Computed values

compound, case, functional, remark, quadrupole coupling eQVzz/h of ⁹³Nb [MHz]
monoclinic HfO2, "Nb_{Hf}-In_{Hf} associate, charge +1, spin 1/2, about C1 symmetry, nucleus: Nb with 7 O at 1.88 to 2.26 Å, part of the defect, 3.75 Å from the atom with the most spin", PBEsol on HSE06 geometries, not checked against measurements, -51.6